PBEsol ΔSCF on r²SCAN+rVV10 geometries gives a C atom (in C4H10InO3; bonded to 2 H, C and In) of the adsorbed product of the step O-InEt2* + O3 → O-InEt(OOOEt)* (earlier: InEt3 binds at O-H and loses Et as C2H6) on (101)-oriented α-cristobalite SiO₂ with a single-silanol surface concentration of 4.9 × 10¹⁴ cm⁻² (adsorbate coverage of 0.61 per nm²) (remark: its lab check passed, but had no case like this; the product may have lower forms) a core-level C 1s binding energy (from the vacuum level of the adsorbate-free surface, calibrated to one measured line) of 290.07 eV. r²SCAN ΔSCF on r²SCAN+rVV10 geometries predicts that a C atom (in C9H17N2Zr; bonded to 3 H and N; one of 4 alike) of the adsorbed product of the step O-H* + ZrCp(NMe2)3 → O-Zr(C5H5)(NMe2)2* + HNMe2 on hydroxylated m-HfO₂(-111) termination (per nm²: 2.3 terminal OH, 2.3 μ-OH, 2.3 H₂O) (adsorbate coverage of 0.76 per nm²) (remark: its lab check passed, but had no case like this; the product may have lower forms) has a core-level C 1s binding energy (from the vacuum level of the adsorbate-free surface, calibrated to one measured line) of 290.04 eV.